Calculated properties

clean Cu(111) surface, surface Cu atom (bonded to 9 Cu, and to Ge of the adsorbate; level with the adsorbate-free surface's top heavy atom) beside intact adsorbed Ge(OMe)4, θ = 1.14 nm⁻² | RPBE ΔSCF on r2SCAN+rVV10 geometries (remark: its lab check passed, but had no case like this; at best metastable, as a reacted form is lower) | Cu 2p3/2 binding energy (referenced to the Fermi level, calibrated to one measured line) 932.91 eV | Cu 2p3/2 binding energy shift relative to the substrate peak 0.10 eV